Calculated properties

hexagonal Mg2V3O8 (P63mc), on the lattice of Mg2Mo3O8 / DFT-r2SCAN (remark: doubtful: the cells may differ in a second way, such as a distortion that only some of them made, so their differences needn't come from the stated change) / calculated E_g 0.4 eV
tetragonal ScGaO2Se (P4mm) / GW (G0W0@HSE06) / calculated E_g 3.2 eV
tetragonal LaAsO4 (I41/a) / DFT-HSE06 / calculated E_g 6.4 eV
orthorhombic BiSbO3 (Pna21) / CAM-B3LYP / calculated E_g 6.2 eV
hexagonal Ca3ZnAl3Ga2 (P-62m), on the lattice of Ca3ZnAl3Sn2 / DFT-HSE06 / calculated E_g 0.0 eV
monoclinic LuAlTa2O8 (P2/m) / DFT (LDA) / calculated E_g 2.2 eV
hexagonal Ti2NbGe3 (P-6m2) / DFT-r2SCAN / calculated E_g 0.0 eV
tetragonal TaVMn4Ga2 (I4/mmm) / DFT (LDA) (remark: doubtful) / calculated E_g 0.0 eV
cubic PtGeTe (P213) / GW (G0W0@r²SCAN) / calculated E_g 0.8 eV
CuTlO2 (R-3m) / HISS (remark: doubtful) / calculated E_g 1.2 eV
Ti4RuIrSi4 (C2/m) / DFT-HSE06 / calculated E_g 0.0 eV
monoclinic SrInClBr2 (P21/m), -1.2% biaxial strain in the (001) plane / DFT-PBEsol / calculated E_g 2.7 eV
triclinic SrAgIBr5 (P1) / DFT-r2SCAN / calculated E_g 0.0 eV
rhombohedral HfSeH2 (R3m), -0.75% biaxial strain in the (0001) plane / DFT-PBEsol / calculated E_g 0.2 eV
orthorhombic TaPt2 (Cmcm), +1.5% uniaxial strain along [100], other dimensions held / DFT-HSE06 / calculated E_g 0.0 eV
tetragonal CaBe2N2 (I4/mcm) / DFT-HSE06 / calculated E_g 3.7 eV
tetragonal HgO (I4/m) / DFT-HSE06 / calculated E_g 1.9 eV [expt.: HgO (montroydite, Pnma): band gap 1.9 eV]
tetragonal MgSnO2 (I4mm), +1% biaxial strain in the (100) plane, other dimensions held / B3LYP / calculated E_g 3.3 eV
chalcopyrite ZnGeN2, +1% biaxial strain in the (001) plane / DFT-HSE06 / calculated E_g 2.9 eV [expt.: unstrained ZnGeN2 (Pna21): band gap 3.3 eV (approximate value)]
Ca2CuNiIn4 (Amm2) / v2-sregTM / calculated E_g 0.0 eV
cubic Ba4PoTe3 (Pm-3m) / DFT-HSE06 / calculated E_g 2.2 eV
monoclinic Zn5Se3STe (Cm), +1% biaxial strain in the (001) plane / GLLB-SC / calculated E_g 1.8 eV
orthorhombic SrZn2O3 (Immm) / DFT-HSE06 / calculated E_g 3.0 eV
tetragonal TiRh2Ge (I4/mmm) / HISS / calculated E_g 0.0 eV